{"compound": "In3GaSbP3", "space_group": "R3m", "system": "(0001) biaxial strain, ε = -1%", "method": "PET-OMAD-S (machine-learned potential)", "V/N [Å³/atom]": 25.7}
{"compound": "Zn2SSe", "space_group": "P3m1", "system": "-1.2% biaxial strain in the (0001) plane", "method": "DFT (PBEsol)", "computed minimum vertical band gap [eV]": 1.324}
{"compound": "ordered InAs0.25Sb0.75", "space_group": "Amm2", "method": "DFT (PBEsol)", "V/N [Å³/atom]": 33.0}
{"compound": "HfZrSnGeO8", "space_group": "Pm", "method": "DFT (PBE)", "hole effective mass m_h* harmonically averaged over directions [m_0]": 1.788}
{"compound": "MnCuAlSn", "space_group": "P4mm", "method": "DFT (PBEsol)", "magnetic moment [Bohr magnetons per atom]": 0.00}
{"compound": "NbW3C4", "space_group": "Imm2", "system": "(100) biaxial strain, ε = +1.5%", "method": "MACE-MPA-0 (machine-learned potential)", "V/N [Å³/atom]": 10.8}
{"compound": "PbHgTe2", "space_group": "R-3m", "system": "at 3 GPa", "method": "PET-OMAD-S (machine-learned potential)", "V/N [Å³/atom]": 28.4}
{"compound": "Ge5Si9", "space_group": "C2", "method": "r2SCAN meta-GGA", "computed bandgap [eV]": 0.74}